compound, case, theory, remark, result
glassy Ta3N5, "one Ar atom, one amorphous cell, at the diffusion path's bottleneck, nearest atom 1.65 Å from its center in the gas-free matrix, minimum penetrant–matrix distance Ar–N 2.61 Å", PBE0-D3(BJ) on r2SCAN+rVV10 geometries, not checked against measurements; a learned potential made the glass; bonds of the glass change; what the saddle joins is unconfirmed; the barrier is only a lower bound for its path; a lower path may be missing, "energy barrier for permeation from the gas phase to the highest saddle point on the most favourable path through the glass 5.53 eV; overall diffusion barrier along the optimal minimum-energy path (MEP) through the glass, referenced to the lowest-energy site 3.70 eV"
amorphous MgAl2O4, "one He atom, at one cell's bottleneck, in a ring of 3 Al, 1 Mg and 4 O atoms, centred 1.79 Å from the nearest atom of the undisturbed glass, closest contact He to Al 1.87 Å", r2SCAN+rVV10, not checked against measurements; a learned potential made the glass, "energy barrier for permeation from the gas phase to the highest saddle point on the most favourable path through the glass 1.71 eV; overall diffusion barrier along the optimal minimum-energy path (MEP) through the glass, referenced to the lowest-energy site 1.67 eV; permeation-barrier zero-point correction ΔE_ZPE 0.09 eV"
glassy Ta2O5, one triplet O2 molecule, rev-vdW-DF2 on r2SCAN+rVV10 geometries, "not checked against measurements; a learned potential made the glass; the search can miss sites where the gas takes an electron or reacts; in some cells the barrier is only a lower bound for its path, or one of the path's saddles is unconfirmed, so the barrier may be too low, or a lower path may be missing, or the gas only turns or shifts at the saddle, or the top is approximate, as no saddle converged", "median percolation barrier for permeation through 5 glass cells, each measured from the free gas 2.15 eV; median migration energy E_m of 5 model cells (deepest site to the peak of the lowest-barrier path across the glass) 2.03 eV"
glassy La2Si2O7, one He atom, r2SCAN+rVV10, not checked against measurements; a learned potential made the glass, "median percolation barrier for permeation through 5 glass cells, each measured from the free gas 0.91 eV; permeation barrier height ΔE‡ + ΔZPE (highest point of the easiest path through the glass minus the free gas, median of 5 cells) 0.97 eV; median migration energy E_m of 5 model cells (deepest site to the peak of the lowest-barrier path across the glass) 0.92 eV; activation energy for diffusion with ZPE correction (peak of the most favourable route through the glass, measured from the lowest-energy site, median across 5 cells) 0.95 eV"
amorphous Y2Si2O7, "one Ne atom, at one cell's bottleneck, in a ring of 2 Y, 2 Si and 4 O atoms, centred 1.53 Å from the nearest atom of the undisturbed glass, closest contact Ne to O 2.32 Å", PBE0-D3(BJ) on r2SCAN+rVV10 geometries, not checked against measurements; a learned potential made the glass; bonds of the glass change, "energy barrier for permeation from the gas phase to the highest saddle point on the most favourable path through the glass 2.24 eV; overall diffusion barrier along the optimal minimum-energy path (MEP) through the glass, referenced to the lowest-energy site 2.18 eV"
amorphous SiO_x (x = 1.75) in a supercell of composition Si40O70, "one H2O molecule, at one cell's bottleneck, in a ring of 10 Si and 9 O atoms, centred 2.03 Å from the nearest atom of the undisturbed glass, closest contact H to O 1.68 Å", rev-vdW-DF2 on r2SCAN+rVV10 geometries, not checked against measurements; the glass is a bond-switching model, "energy barrier for permeation from the gas phase to the highest saddle point on the most favourable path through the glass 0.43 eV; overall diffusion barrier along the optimal minimum-energy path (MEP) through the glass, referenced to the lowest-energy site 0.86 eV"
glassy TiSi2O6, "one CH4 molecule, at one cell's bottleneck, in a ring of 1 Ti, 5 Si and 6 O atoms, centred 1.81 Å from the nearest atom of the undisturbed glass, closest contact H to O 2.07 Å", rev-vdW-DF2 on r2SCAN+rVV10 geometries, not checked against measurements; a learned potential made the glass, "energy barrier for permeation from the gas phase to the highest saddle point on the most favourable path through the glass 1.92 eV; overall diffusion barrier along the optimal minimum-energy path (MEP) through the glass, referenced to the lowest-energy site 2.19 eV"
glassy As2Se3, "one HF molecule, one amorphous cell, at the diffusion path's bottleneck, nearest atom 1.81 Å from its center in the gas-free matrix, minimum penetrant–matrix distance H–Se 2.14 Å", rev-vdW-DF2 on r2SCAN+rVV10 geometries, not checked against measurements; a learned potential made the glass; a lower path may be missing, "energy barrier for permeation from the gas phase to the highest saddle point on the most favourable path through the glass 0.29 eV; overall diffusion barrier along the optimal minimum-energy path (MEP) through the glass, referenced to the lowest-energy site 0.74 eV"
"a-SiBCN (8 at.% H, Si28B24N54C8H10 supercell)", "one Xe atom, at one cell's bottleneck, in a ring of 5 Si, 2 B, 2 C and 5 N atoms, centred 1.78 Å from the nearest atom of the undisturbed glass, closest contact Xe to B 2.46 Å", rev-vdW-DF2 on r2SCAN+rVV10 geometries, not checked against measurements; the glass is a bond-switching model, "energy barrier for permeation from the gas phase to the highest saddle point on the most favourable path through the glass 3.00 eV; overall diffusion barrier along the optimal minimum-energy path (MEP) through the glass, referenced to the lowest-energy site 3.52 eV"
glassy Na2Si2O5, "one H2O molecule, at one cell's bottleneck, in a ring of 4 Na, 2 Si and 6 O atoms, centred 1.94 Å from the nearest atom of the undisturbed glass, closest contact H to O 1.48 Å", r2SCAN on r2SCAN+rVV10 geometries, "not checked against measurements; a learned potential made the glass; bonds of the glass change; for the intact gas, which may also react with the glass; one of the path's saddles is unconfirmed, so the barrier may be too low; a lower path may be missing", "energy barrier for permeation from the gas phase to the highest saddle point on the most favourable path through the glass 0.38 eV; overall diffusion barrier along the optimal minimum-energy path (MEP) through the glass, referenced to the lowest-energy site 1.33 eV"
amorphous GeO2, "one H2 molecule, at one cell's bottleneck, in a ring of 9 Ge and 9 O atoms, centred 2 Å from the nearest atom of the undisturbed glass, closest contact H to O 2.09 Å", r2SCAN on r2SCAN+rVV10 geometries, not checked against measurements; a learned potential made the glass, "energy barrier for permeation from the gas phase to the highest saddle point on the most favourable path through the glass 0.64 eV; overall diffusion barrier along the optimal minimum-energy path (MEP) through the glass, referenced to the lowest-energy site 0.70 eV"
amorphous SiO_x (x = 1.5) in a supercell of composition Si44O66, "one NH3 molecule, one amorphous cell, at the diffusion path's bottleneck, nearest atom 2.77 Å from its center in the gas-free matrix, minimum penetrant–matrix distance H–O 2.32 Å", r2SCAN on r2SCAN+rVV10 geometries, "not checked against measurements; the glass is a bond-switching model; for the intact gas, which may also react with the glass; the gas only turns or shifts at the saddle; one of the path's saddles is unconfirmed, so the barrier may be too low", "energy barrier for permeation from the gas phase to the highest saddle point on the most favourable path through the glass 0.22 eV; overall diffusion barrier along the optimal minimum-energy path (MEP) through the glass, referenced to the lowest-energy site 0.71 eV"
glassy GeSe2, "one H2O molecule, one amorphous cell, at the diffusion path's bottleneck, nearest atom 2.38 Å from its center in the gas-free matrix, minimum penetrant–matrix distance H–Se 2.55 Å", r2SCAN on r2SCAN+rVV10 geometries, not checked against measurements; a learned potential made the glass, "energy barrier for permeation from the gas phase to the highest saddle point on the most favourable path through the glass 0.21 eV; overall diffusion barrier along the optimal minimum-energy path (MEP) through the glass, referenced to the lowest-energy site 0.58 eV"